{"formula": "monoclinic MgNi₈Zr₃", "sg": "Cm", "case": "neutral point defect Va_Zr (next to 3 Mg, 12 Ni and 1 Zr), 36-atom simulation cell", "xc": "HSE", "DOS near E_F (about ±0.4 eV) [states/eV per atom]": 0.530}
{"formula": "rhombohedral Ca₂IrRh₃", "sg": "R3̄m", "xc": "r²SCAN", "lattice constant a [Å]": 5.343, "unit-cell edge length c [Å]": 12.90}
{"formula": "tetragonal RhSi₂Y₂", "sg": "P4/mbm", "case": "(100) facet, slab thickness = 13.0 Å", "xc": "BLYP", "remark": "doubtful: it includes the strain energy of another functional's geometry", "γ_surf [J/m2]": 1.00}
{"formula": "trigonal C₆CrNb₂Ta₃", "sg": "P3m1", "case": "neutral point defect Cr_Ta (site 2 of 3), 48-atom simulation cell", "xc": "GGA-PBEsol", "DOS near E_F (about ±0.4 eV) [states/eV per atom]": 0.424, "spin polarisation of the electronic states near the Fermi level [%]": 14.05, "net μ_spin per cell [Bohr magnetons]": 5.45, "largest single-site spin moment (m_max) [Bohr magnetons]": 1.210}
{"formula": "YTeBr", "sg": "Pmmn", "xc": "r2SCAN+D3(BJ)", "volume [Å3/atom]": 34.8}
{"formula": "orthorhombic GdPS", "sg": "Pnma", "case": "point defect I_S (site 2 of 2), 1 in every 16 substituted", "xc": "GGA-PBEsol", "remark": "doubtful", "net μ_spin per cell [Bohr magnetons]": 112.1, "largest single-site spin moment (m_max) [Bohr magnetons]": 6.956}
{"formula": "cubic SrTl₃", "sg": "Pm3̄m", "case": "(111) facet, slab thickness = 16.9 Å", "xc": "vdW-DF3-opt1", "remark": "doubtful: the cells may differ in a second way, such as a distortion that only some of them made, so their differences needn't come from the stated change", "work function [eV]": 3.36}
{"formula": "orthorhombic MgO₃Zn₂", "sg": "C222₁", "case": "point defect Ca_Mg, 1 in every 8 substituted", "xc": "DFT-LDA", "remark": "doubtful: it includes the strain energy of another functional's geometry", "substitution energy E_sub [eV]": -0.43}
{"formula": "orthorhombic GeSi₃Sn₄", "sg": "Amm2", "case": "point defect Pb_Ge, 1 in every 4 substituted", "xc": "HSE12s", "calculated largest eigenvalue gap in the neighborhood of the Fermi level [eV]": 0.418, "calculated energy separation between the highest filled and lowest empty states [eV]": 0.418}
{"formula": "hexagonal Ge₆Ni₆V", "sg": "P6/mmm", "xc": "r2SCAN+rVV10", "remark": "doubtful: it includes the strain energy of another functional's geometry", "E_form [eV atom⁻¹]": -0.24}
{"formula": "rhombohedral Br₆CaIn₂Pb", "sg": "R3", "xc": "r²SCAN", "calculated E_gap [eV]": 3.36}
{"formula": "orthorhombic INZn₂", "sg": "Pnma", "case": "(001) facet, slab thickness = 11.8 Å", "xc": "r2SCAN+D3(BJ)-ATM", "E_vac − E_CBM [eV]": 4.00}
{"formula": "orthorhombic CrOs₅V₆", "sg": "Immm", "xc": "PBEsol+DMFT", "largest long-lived d-shell local moment in the paramagnetic state [Bohr magnetons]": 0.228, "maximum instantaneous local moment of a d shell [Bohr magnetons]": 1.889, "QP mass enhancement": 1.221}
{"formula": "monoclinic As₃GaIn₄Sb₂", "sg": "Cm", "case": "(010) facet, slab thickness = 8.7 Å", "xc": "r²SCAN", "calculated minimum direct band gap [eV]": 1.166}
{"formula": "orthorhombic Al₃PtRhRu", "sg": "Amm2", "xc": "r²SCAN", "lattice constant a [Å]": 3.089, "unit-cell parameter b [Å]": 4.175, "unit-cell edge length c [Å]": 12.55}
{"formula": "tetragonal Nb₂PtSi₂", "sg": "P4/mbm", "case": "point defect Co_Pt, 1 in every 6 substituted", "xc": "optPBE-vdW", "remark": "doubtful: it includes the strain energy of another functional's geometry", "substitution energy E_sub [eV]": 0.51}
{"formula": "MgCd3Hg3S7", "sg": "Cm", "case": "Au substituting for Hg (site 3 of 3), 16.7% Au", "xc": "HSE", "calculated largest eigenvalue gap in the neighborhood of the Fermi level [eV]": 1.129, "calculated energy separation between the highest filled and lowest empty states [eV]": 0.000}
{"formula": "Sc2Rh4ZnSn", "sg": "R-3m", "case": "In substituting for Zn, 1 in 4", "xc": "rev-vdW-DF2", "DOS near E_F (about ±0.4 eV) [states/eV per atom]": 0.440}
{"formula": "rhombohedral CsS₂Sc", "sg": "R3m", "case": "(112̄0) facet, slab thickness = 13.4 Å", "xc": "MGGAC", "E_vac − E_CBM [eV]": 1.57}
{"formula": "Pb2Si3Ge5", "sg": "Imm2", "xc": "r²SCAN", "mean bond length at the Ge site for 4-fold coordination [Å]": 2.538}
{"formula": "ZrCo6Ge6", "sg": "Immm", "case": "Si substituting for Ge (site 3 of 3), 1 in 12", "xc": "r²SCAN", "substitution energy E_sub [eV]": -0.66}
{"formula": "monoclinic Ga₂N₄ScY", "sg": "P2/m", "case": "neutral point defect Va_Y, 32-atom simulation cell, with respect to the elemental phases", "xc": "MS-B86bl", "remark": "doubtful: it includes the strain energy of another functional's geometry", "ΔE_f [eV]": 7.39}
{"formula": "monoclinic OSn₂Sr₆", "sg": "P2₁/c", "case": "neutral point defect Va_Sr (site 2 of 3), 36-atom simulation cell", "xc": "HSEsol", "largest single-site spin moment (m_max) [Bohr magnetons]": 0.030}
{"formula": "C40 CrSi2", "sg": "P6222", "case": "Cd substituting for Si, 16.7% Cd", "xc": "GGA-PBEsol", "remark": "doubtful: the moment doesn't fit the electron count, so bands are partly filled on this k-mesh", "calculated energy separation between the highest filled and lowest empty states [eV]": 0.000}
{"formula": "tetragonal Ag₂As₂Si", "sg": "I4̄2d", "case": "(110) facet, slab thickness = 12.0 Å", "xc": "sX-LDA", "E_vac − E_CBM [eV]": 4.12}
{"formula": "rhombohedral CsEuS₂", "sg": "R3̄m", "xc": "GGA-PBEsol", "volume [Å3/atom]": 29.4}
{"formula": "cubic Co₃CuMo₄Nb₄Ti₄", "sg": "P4̄3m", "xc": "MACE-MPA-0 (machine-learned potential)", "VRH shear modulus G [GPa]": 66.82, "VRH Young's modulus [GPa]": 179.3, "maximum phonon frequency at Γ (simulation cell) [cm^-1]": 268.6, "excess enthalpy over a mechanical mixture of F4̄3m TiNbMoCo and F4̄3m TiNbMoCu [meV/atom]": 5.888, "Poisson's ratio ν_H in the Hill approximation": 0.342, "longitudinal sound speed in the polycrystalline material [km s⁻¹]": 5.856}
{"formula": "cubic F₆Fr₂InNa", "sg": "Fm3̄m", "xc": "HISS", "effective mass of electrons [m_0]": 0.45}
{"formula": "orthorhombic Al₃As₅BGa", "sg": "Imm2", "case": "(010) facet, slab thickness = 7.7 Å", "xc": "HSEsol", "calculated minimum direct band gap [eV]": 1.456}
{"formula": "tetragonal Ba₆Bi₃O₂", "sg": "I4/mmm", "case": "neutral point defect Oᵢ, 33-atom simulation cell, with respect to the elemental phases", "xc": "GGA-PBEsol", "ΔE_f [eV]": -2.21}
{"formula": "hexagonal CSb₃Zr₅", "sg": "P6₃/mcm", "case": "point defect Ti_Zr (17-fold site), 1 in every 20 substituted", "xc": "r²SCAN", "DOS near E_F (about ±0.4 eV) [states/eV per atom]": 0.524}
{"formula": "hexagonal Ag₇Pd₂", "sg": "P6̄2m", "xc": "EAM (force field)", "elastic constant C44 [GPa]": 17.66, "Poisson's ratio ν_H in the Hill approximation": 0.375, "longitudinal sound speed in the polycrystalline material [km s⁻¹]": 3.723, "transverse elastic wave velocity in the polycrystal [km s⁻¹]": 1.663, "θ_D from the mean sound velocity [K]": 218.3}